Simulation summary

Q: What does HSE06 give for Ag3Mn(PO4)2 in #2?
A: The high-frequency dielectric constant ε∞ is 3.86, the RI is 1.97, the double refraction is 0.113, the sub-bandgap reflectance is 0.106 and the clamped-ion polarisability is 19.9 Å³ per formula unit.

Task: estimate the r²SCAN result for HgZnS2 in Pmc21 (remark: signs depend on the cell's orientation).
Answer: piezoelectric coefficient d15 -14.2 pC/N, piezoelectric coefficient d24 -11.1 pC/N, piezoelectric coefficient d31 -3.5 pC/N, piezoelectric coefficient d32 -5.4 pC/N and piezoelectric coefficient d33 7.2 pC/N